[PBEsol] TaW [#65], (100)-plane biaxial strain: -2.4%: cell length a = 3.287 Å, b lattice parameter = 4.463 Å, c-axis lattice parameter = 4.400 Å, crystallographic density Dx = 18.77 g/cm³, average distance from each atom to its closest neighbor = 2.746 Å, smallest first-neighbour distance of tantalum = 2.746 Å